Calculated properties

[r2SCAN+D4] GaGeSe in P-3m1: magnetization M = 0.0 Bohr magnetons per atom
[G0W0@r2SCAN] Hg5Bi2 in R-3m, start: r²SCAN: excited-electron lifetime at 2 eV from one-shot GW = 8.4 fs, λ_IMFP of electrons at an energy of 2 eV (G0W0) = 8.6 nm, τ_h at 2 eV (G₀W₀) = 7.6 fs, G0W0 hole inelastic mean free path at 2 eV = 6.7 nm, λ_IMFP of electrons at an energy of 5 eV (G0W0) = 2.7 nm
[DFT-r2SCAN] cubic antiperovskite Ca3SnO: computed E_g^dir = 0.15 eV
[DFT-r2SCAN] Tl2BiInS4 in C2/m: shear modulus G = 23 GPa, Young modulus = 59 GPa